Computed values

Crystal & Space group & Method & Calculated band gap [eV] \\
\hline
CF4 & C2/c & B3LYP & 12.04 \\
C6H18Cl2N2Pd & C2/m & HSE06 & 3.96 \\